Calculations on the reaction SiHCl3(g) → SiCl3* + H* (dissociative adsorption) at the two atoms of the upper terrace's last dimer (bare Si and bare Si) on otherwise hydrogen-covered silicon (001)-(2×1) surface with SB steps in the rebonded configuration (4.73 nm² simulation cell) with r2SCAN+rVV10 yield a Si-Si internuclear distance across the new bond in the optimized product structure of 2.33 Å and a d(H-Si) of the new bond, product of 1.49 Å.